Simulation summary

Nb₂WMoS₈ (space group Pmm2), Ta_Nb (site 1 of 2), 1/8 substitution by r²SCAN+D3(BJ) -> N(E) within ~0.4 eV of EF 0.394 states/eV per atom
WGeSi (space group Cm), Bi_Ge (next to 1 Ge, 4 Si and 5 W), doped with 11.1% bismuth by PBEsol -> N(E) within ~0.4 eV of EF 0.246 states/eV per atom
HfZr₂N₃ (space group P2/m) by r²SCAN+SOC -> N(E) within ~0.4 eV of EF 0.309 states/eV per atom
Ti₂VPt (space group Fm-3m), neutral v_Pt, supercell size: 32 atoms by PBE -> N(E) within ~0.4 eV of EF 0.994 states/eV per atom, spin polarization near the Fermi level -40.88 %, net spin magnetisation per cell 9.982 Bohr magnetons, largest single-site spin moment (m_max) 1.602 Bohr magnetons
Pd (space group Fm-3m), In substituting for Pd, 1 in 27 by LAK -> N(E) within ~0.4 eV of EF 1.498 states/eV per atom
ZrTiAl₂Sb₂ (space group F222), As_Sb, doped with 12.5% arsenic by PBE -> N(E) within ~0.4 eV of EF 0.474 states/eV per atom
TaWSi₄ (space group C2/m) by PW91 -> N(E) within ~0.4 eV of EF 0.252 states/eV per atom
fluorite-type LuH₂, Ti_Lu, 1/8 substitution by r²SCAN+SOC -> N(E) within ~0.4 eV of EF 0.200 states/eV per atom
ThCr₂Si₂ (space group I4/mmm), neutral Thᵢ, supercell size: 25 atoms by r²SCAN -> N(E) within ~0.4 eV of EF 0.671 states/eV per atom, net spin magnetisation per cell 0.000 Bohr magnetons, largest single-site spin moment (m_max) 1.839 Bohr magnetons
ordered In₀.₅Al₀.₅As (space group P-3m1) by WC -> N(E) within ~0.4 eV of EF 0.386 states/eV per atom
ordered Ge₀.₅Si₄.₅C (space group Pm), Ga_Si (site 3 of 9), 1/18 substitution by LDA -> N(E) within ~0.4 eV of EF 0.096 states/eV per atom
Ni (space group Fm-3m), Au_Ni, 1/27 substitution by PBE -> N(E) within ~0.4 eV of EF 1.474 states/eV per atom, spin polarization near the Fermi level -67.89 %, net spin magnetisation per cell 16.54 Bohr magnetons, largest single-site spin moment (m_max) 0.660 Bohr magnetons
Au₂CuSn₃ (space group P-3m1), As_Sn (site 1 of 3), 1/18 substitution by PBE -> N(E) within ~0.4 eV of EF 0.338 states/eV per atom
WAl₁₂ (space group Im-3), Ta_W, 1/4 substitution by PBEsol -> N(E) within ~0.4 eV of EF 0.372 states/eV per atom
PdPtTe2Se2 (space group P3m1), S substituting for Se (next to 3 Pt), 12.5% S by PBEsol -> N(E) within ~0.4 eV of EF 0.389 states/eV per atom
Ti2CoNiSi8 (space group Cmmm), Mn substituting for Ti, 1 in 4 by r²SCAN -> N(E) within ~0.4 eV of EF 0.341 states/eV per atom, spin polarization near the Fermi level -1.12 %
Si5Ge4Sn (space group R3m), Sb substituting for Ge (next to 4 Si), 25% Sb by LDA -> N(E) within ~0.4 eV of EF 0.348 states/eV per atom
ScAl₂As₃ (space group P-6m2), neutral V_As (next to 6 Al), supercell size: 24 atoms by PBEsol -> N(E) within ~0.4 eV of EF 0.336 states/eV per atom
GaAlNAs (space group P222₁) by PBEsol (remark: doubtful) -> N(E) within ~0.4 eV of EF 0.137 states/eV per atom
Sb₃O₇F (space group Cmmm) by PBE -> N(E) within ~0.4 eV of EF 0.073 states/eV per atom
Ta3NbC4 (space group P-6m2), neutral Nb vacancy, 32-atom cell by r²SCAN -> N(E) within ~0.4 eV of EF 0.287 states/eV per atom
marcasite FeTe₂ (space group Pnnm), neutral Oᵢ, supercell size: 24 atoms by PBEsol -> N(E) within ~0.4 eV of EF 0.349 states/eV per atom
TaTiSi₂ (space group R-3m) by PBE -> N(E) within ~0.4 eV of EF 0.548 states/eV per atom
TaTi₃Si₃Ge (space group Pmm2), neutral Ta_Ge, supercell size: 32 atoms by PBEsol -> N(E) within ~0.4 eV of EF 0.668 states/eV per atom